Simulation summary

When O_{i} in sapphire (Al2O3) (charge state 0) is calculated with r2SCAN, the Bader charge on a single O atom at 0.0 Å from the defect centre is -0.89 e, the Bader charge on a single O atom at 1.5 Å from the defect centre is -0.89 e, the Bader charge on a single Al atom at 1.8 Å from the defect centre is 2.52 e, the Bader charge on a single Al atom at 1.9 Å from the defect centre is 2.51 e, the Bader charge on a single O atom at 2.2 Å from the defect centre is -1.65 e and the Bader charge on a single Al atom at 2.3 Å from the defect centre is 2.52 e.
When WHBr* → WH* + Br* on W(110) is calculated with r2SCAN+rVV10//rev-vdW-DF2 (remark: this method puts whole depositions too far uphill), the reaction energy for separately adsorbed reactants and products is 0.25 eV.
When the gas-phase dissociative ionization e⁻ + HfH(NMe2) → HfH⁺ + NMe2 + 2 e⁻ is calculated with ωB97M-V//ωB97X-D3(BJ) (remark: not checked against measurements; the spin-orbit correction may lower a closed shell slightly too much; spin-contaminated), the minimum energy thermochemically required for the reaction at 0 K is 10.79 eV.
When an isolated pair of neutral Nb and In atoms (lowest electronic state found, positive if the In end is positive) is calculated with scalar-relativistic r2SCAN, the dipole moment function μ(R) at R = 1.4 Å is -5.47 D, the dipole moment function μ(R) at R = 1.5 Å is -4.94 D, the dipole moment function μ(R) at R = 1.6 Å is -2.30 D, the dipole moment function μ(R) at R = 1.8 Å is -2.37 D, the dipole moment function μ(R) at R = 2 Å is -0.77 D and the dipole moment function μ(R) at R = 2.2 Å is -1.04 D.